| Compound | Space group | System | Method | Remark | Result |
|---|---|---|---|---|---|
| VW3Rh8 | C2/m | - | HISS+SOC | - | mean density of states in a window of roughly ±0.4 eV centred on E_F 0.506 states/eV per atom |
| Ca2RuGa | R3m | - | HSE03 | - | calculated E_g 0.00 eV |
| YBiO2I2 | P4mm | sheet, 1 layer | DFT (LDA) | - | calculated E_g (direct) 2.328 eV |
| TiMo3N4 | P3m1 | C_N center (site 1 of 8), C doping level: 12.5% | r²SCAN+D3(BJ) | - | mean density of states in a window of roughly ±0.4 eV centred on E_F 0.383 states/eV per atom |
| In4Se3S | Imm2 | As substituting for Se (site 1 of 3), 1 in 12 | vdW-DF3-opt1 | - | substitution energy E_sub 1.57 eV |
| FePd2Ni7 | P2/m | In_Pd center, 1 out of 6 | DFT-HSE06 | doubtful: the cells may be in different spin or electronic states, so their differences needn't come from the stated change | total magnetization of the cell 29.78 Bohr magnetons |
| Ti2NbIn | Cmcm | (001) surface, 9.4 Å film | DFT-PBEsol | - | work function 4.40 eV |
| Co2AgCu | I4/mmm | Pd_Cu center, 1 out of 9 | DFT-r2SCAN | doubtful: it includes the strain energy of another functional's geometry | substitution energy E_sub -0.14 eV |
| Ni4Cu3 | I4/mmm | (100) surface, thickness t = 6.2 Å | DFT-r2SCAN | - | calculated E_g 0.00 eV |
| CaAgAsO4 | I-4 | - | mBJ | - | calculated widest band gap in the vicinity of the Fermi level 3.812 eV; calculated occupied-unoccupied gap 3.812 eV |
| Ba2Ru7O18 | P-1 | Au_Ru center (site 4 of 4), 1 out of 7 | r²SCAN+D3(BJ)-ATM | doubtful | mean density of states in a window of roughly ±0.4 eV centred on E_F 0.309 states/eV per atom; largest local spin magnetic moment μ_spin 1.420 Bohr magnetons |
| MgYAu2 | P4/mmm | - | OFR2 | - | mean atomic volume 19.9 Å3/atom |
| ZrNbMn2 | P4/mmm | (110) surface, thickness t = 4.3 Å | MACE-MPA-0 (machine-learned potential) | - | surface formation energy 1.76 J m-2 |
| CrPt6Au | P4/mmm | Ga_Pt center (next to 4 Au and 8 Pt), 1 out of 24 | DFT-r2SCAN | doubtful | total magnetization of the cell 10.53 Bohr magnetons |
| B2 TiRu | - | Na_Ti center, Na doping level: 6.25% | DFT-r2SCAN | - | cell parameter a 3.070 angstrom; avg. dopant–NN distance (8 neighbors) 2.733 angstrom; relative change in mean atomic volume 0.345 % |
| MgZn2F6 | P-31m | (10-10) surface, thickness t = 17.7 Å | HSEsol | - | CBM depth below vacuum 2.70 eV |
| CsCaAt3 | P6_3/mmc | Rb_Cs center, 1 out of 6 | DFT-r2SCAN | doubtful: a reported test of magnetic order or of stability may not show what is said of it | substitution energy E_sub 0.35 eV |
| Cs2Li2ThSe4 | C2/m | neutral Li_Se center (3-fold site), simulation box of 27 atoms | DFT-r2SCAN | - | total magnetization of the cell 1 Bohr magnetons; largest local spin magnetic moment μ_spin 0.279 Bohr magnetons |
| In3Se4 | R-3m | P_Se center (3-fold site), 1 out of 16 | DFT (LDA) | doubtful: it includes the strain energy of another functional's geometry | substitution energy E_sub 1.38 eV |
| Pb2Cd2Sn4Te7S | Cm | - | DFT-r2SCAN | doubtful: it includes the strain energy of another functional's geometry | PbCdSn2Te4–PbCdSn2S4 mixing energy (Imma endmembers as reference) 10.41 meV per atom |
| delafossite ScCuO2 | R-3m | Mn substituting for Sc, 1 in 13 | DFT-PBEsol | - | total magnetization of the cell 4 Bohr magnetons; largest local spin magnetic moment μ_spin 3.461 Bohr magnetons |
| Fe5Pt | R-3m | (11-20) surface, thickness t = 5.8 Å | DFT-PBEsol | not the ground state | surface formation energy 1.61 J m-2 |
| Rh2Ga5 | P-1 | neutral V_Ga center (9-fold site), simulation box of 28 atoms | DFT-r2SCAN | - | mean outward relaxation of the nearest neighbours around the defect -0.114 angstrom; maximum host-atom displacement Δr_max 0.343 angstrom |
| CoPt2Ni3 | Cm | (010) surface, thickness t = 5.3 Å | DFT-PBEsol | - | mean density of states in a window of roughly ±0.2 eV centred on E_F 1.420 states/eV per atom; spin polarisation near the Fermi level -68.20 %; largest local spin magnetic moment μ_spin 2.015 Bohr magnetons |
| Pd2AuCu2 | - | (001) thin film, ~9 Å slab cut parallel to the {110} planes of the tetragonal parent structure | HSEsol | - | mean density of states in a window of roughly ±0.2 eV centred on E_F 0.259 states/eV per atom |
| La5YIn6 | Immm | (010) surface, thickness t = 7.7 Å | WC | - | mean density of states in a window of roughly ±0.2 eV centred on E_F 0.945 states/eV per atom |
| FeNiB | Ima2 | - | r²SCAN+rVV10 | - | magnetization M 0.89 μB per atom |
| Bi4Se7S | Cm | - | r²SCAN+D3(BJ) | - | mean atomic volume 27.4 Å3/atom |
| Cs4PtO4 | C2/m | (010) surface, 6.6 Å film | MACE-MPA-0 (machine-learned potential) | - | surface formation energy 0.25 J m-2 |
| MgVO3 | Cmcm | (110) surface, thickness t = 18.6 Å | N12-SX | - | CBM depth below vacuum 2.15 eV |
| LaPdGaAl | R3m | (11-20) surface, 6.4 Å film | BLYP | doubtful: it includes the strain energy of another functional's geometry | surface formation energy 0.83 J m-2 |
| La2MnPd3Sb4 | C222 | - | DFT-PBEsol | not the ground state | cell parameter a 6.443 angstrom; cell length b 6.459 angstrom; lattice parameter c 10.72 angstrom |